| formula | system | functional | remark | result |
|---|---|---|---|---|
| amorphous oxide of In and Zn in the atomic ratio 2:1 | Zn atom (bonded to 4 O; 3.16 Å from the defect) at an O vacancy holding one H (charge +1; as H on metal; the missing O was bonded to 3 In; nearest metals In at 2.1 Å, In at 2.2 Å, In at 2.5 Å, Zn at 3.1 Å and Zn at 3.1 Å) | r2SCAN meta-GGA | such values missed their lab check; a learned potential made the glass | quadrupole coupling C_Q of ⁶⁷Zn -16.2 MHz; field-gradient asymmetry η 0.45 |
| amorphous InGaZnO<sub>4</sub> cooled from the melt at 3 K/ps | In atom (bonded to 5 O at 2.10 to 2.20 Å), quenched structure 6, no defects | r2SCAN meta-GGA | such values missed their lab check, which had only other elements; a learned potential made the glass | quadrupole coupling C_Q of ¹¹⁵In 163 MHz; field-gradient asymmetry η 0.69 |
| monoclinic Ga<sub>2</sub>O<sub>3</sub> | pair made of a S-on-O substitution and H at an interstitial site, 3-fold Ga-coordinated O site, mean distance 1.91 Å, total magnetic moment 1 μB for q = +2 and 0 μB for q = +1 | r2SCAN meta-GGA | one charge is never the lowest (negative U); the pair isn't bound at some charges; this method missed its lab check | transition level above valence band (+2/+1) 0.08 eV; transition level below conduction band (+2/+1) 2.94 eV |
| amorphous In-Ga-Zn oxide (In:Ga:Zn = 2:1:3) | O atom (bonded to 2 In and 2 Zn at 2.01 to 2.13 Å), defect-free, quenched sample 7 | r2SCAN meta-GGA | such values missed their lab check; a learned potential made the glass; the sign means little, as η is near 1 | quadrupole coupling C_Q of ¹⁷O 0.90 MHz; field-gradient asymmetry η 0.98 |